r2SCAN gives monoclinic Cs<sub>2</sub>ReN<sub>3</sub> in Cc, No. 9 a net magnetic moment of 0.00 μB per atom.
r2SCAN predicts that trigonal Ti<sub>2</sub>W in P-3m1, No. 164 has a net magnetic moment of 0.00 μB per atom.
r2SCAN gives cubic IrSi (iridium monosilicide) in P2<sub>1</sub>3, No. 198 a net magnetic moment of 0.00 μB per atom.
r²SCAN+rVV10 predicts that trigonal InGeTe<sub>3</sub> in P-31m, No. 162 has a net magnetic moment of 0.00 μB per atom.
r2SCAN gives Lu3O4Br in Cmcm a net magnetic moment of 0.00 μB per atom.
optB88-vdW gives tetragonal Hf<sub>2</sub>WTe<sub>2</sub> in I4/mmm, No. 139 a net magnetic moment of 0.00 μB per atom.
r2SCAN predicts that monoclinic ordered In<sub>0.25</sub>Ga<sub>0.75</sub>N in Cm, No. 8 has a net magnetic moment of 0.00 μB per atom.
r²SCAN+rVV10 gives rhombohedral HgIn in R-3m, No. 166 a net magnetic moment of 0.00 μB per atom.